Computed values

Crystal & Symmetry & Case & Theory & Remark & Result \\
\hline
4H-silicon carbide & P6$_3$mc & substitutional boron impurity at the silicon site (B$_\text{Si}$), 4H, hex. Si site, net charge -1, excl. free-carrier scattering, orientation avg. & PBEsol (partly with r2SCAN force constants) + T-matrix and Boltzmann transport & the same calculation in r2SCAN missed its lab check on dopants that give free carriers; the defect's scattering is probably a little low & lattice contribution to the thermal conductivity at 300 K with 1 × 10¹⁷ defects per cm³ 425 W/mK; lattice component of the thermal conductivity at 300 K with 1 × 10¹⁸ defects per cm³ 424 W/mK; lattice thermal conductivity at 300 K for a defect concentration of 1 × 10¹⁹ cm⁻³ 416 W/mK; lattice thermal conductivity at 300 K for a defect concentration of 1 × 10²⁰ cm⁻³ 357 W/mK; κ$_L$ at 300 K with 1 × 10²¹ defects/cm³ 209 W/mK \\
zinc-blende GaP & F-43m & Mg on Ga's site, charge -1, no free-carrier scattering & PBEsol (partly with r2SCAN force constants) + T-matrix and Boltzmann transport & the same calculation in r2SCAN missed its lab check on dopants that give free carriers; the defect's scattering is probably a little low & lattice contribution to the thermal conductivity at 300 K with 1 × 10¹⁷ defects per cm³ 96.8 W/mK; lattice component of the thermal conductivity at 300 K with 1 × 10¹⁸ defects per cm³ 95.7 W/mK; lattice thermal conductivity at 300 K for a defect concentration of 1 × 10¹⁹ cm⁻³ 86.2 W/mK; lattice thermal conductivity at 300 K for a defect concentration of 1 × 10²⁰ cm⁻³ 52.7 W/mK; κ$_L$ at 300 K with 1 × 10²¹ defects/cm³ 21.3 W/mK \\
alpha-Al2O3 & R-3c & Ta on Al's site, charge +2, no free-carrier scattering, averaged over directions & PBEsol (partly with r2SCAN force constants) + T-matrix and Boltzmann transport & the same calculation in r2SCAN missed its lab check on dopants that give free carriers; the defect's scattering is probably a little low; may not be converged in the phonon mesh & lattice contribution to the thermal conductivity at 300 K with 1 × 10¹⁷ defects per cm³ 36.4 W/mK; lattice component of the thermal conductivity at 300 K with 1 × 10¹⁸ defects per cm³ 36.0 W/mK; lattice thermal conductivity at 300 K for a defect concentration of 1 × 10¹⁹ cm⁻³ 33.4 W/mK; lattice thermal conductivity at 300 K for a defect concentration of 1 × 10²⁰ cm⁻³ 23.8 W/mK; κ$_L$ at 300 K with 1 × 10²¹ defects/cm³ 9.75 W/mK \\
zinc-blende InP & F-43m & H on P's site, charge +2, H relaxed off the site, no free-carrier scattering, 1e20 defects/cm³ & PBEsol (partly with r2SCAN force constants) + T-matrix and Boltzmann transport & the same calculation in r2SCAN missed its lab check on dopants that give free carriers; the defect's scattering is probably a little low & lattice thermal conductivity at 300 K with a boundary scattering length of 20 nm 2.97 W/mK; lattice thermal conductivity at 300 K with a boundary scattering length of 100 nm 4.97 W/mK; lattice thermal conductivity at 300 K with a boundary scattering length of 1000 nm 7.42 W/mK \\
wurtzite zinc oxide & - & interstitial lithium atom (Li$_\text{i}$), direction-averaged, q = +1, n$_{def}$ = 1e20 cm⁻³, carrier-phonon scattering not included & PBEsol (partly with r2SCAN force constants) + T-matrix and Boltzmann transport & the same calculation in r2SCAN missed its lab check on dopants that give free carriers; the defect's scattering is probably a little low & lattice thermal conductivity at 300 K with defect scattering from force-constant changes only (defect mass neglected) 36.5 W/mK \\
indium gallium zinc oxide & R3m & Zn vacancy, ordered approximant, net defect charge -2 e, 1×10²⁶ defects/m³, e-ph scattering omitted & r2SCAN + T-matrix and Boltzmann transport & this method missed its lab check on dopants that give free carriers; the defect's scattering is probably a little low; the real, disordered material conducts heat much less well; a lower structure may have been missed; this charge state may not be the stable one & lattice thermal conductivity perpendicular to the c axis at 300 K 19.9 W/mK; phonon thermal conductivity parallel to the c-axis at T = 300 K 15.8 W/mK \\
wurtzite gallium nitride & - & substitutional beryllium impurity at the gallium site (Be$_\text{Ga}$), direction-averaged, q = -1, n$_{def}$ = 1e20 cm⁻³, carrier-phonon scattering not included & PBEsol (partly with r2SCAN force constants) + T-matrix and Boltzmann transport & the same calculation in r2SCAN missed its lab check on dopants that give free carriers & lattice thermal conductivity at 300 K with defect scattering from the mass difference only 156 W/mK \\
wurtzite BeO & P63mc & Mg on Be's site, neutral, 1e20 defects/cm³, averaged over directions & PBEsol (partly with r2SCAN force constants) + T-matrix and Boltzmann transport & the same calculation in r2SCAN missed its lab check & lattice thermal conductivity at 300 K with a boundary scattering length of 20 nm 46.3 W/mK; lattice thermal conductivity at 300 K with a boundary scattering length of 100 nm 103 W/mK; lattice thermal conductivity at 300 K with a boundary scattering length of 1000 nm 165 W/mK \\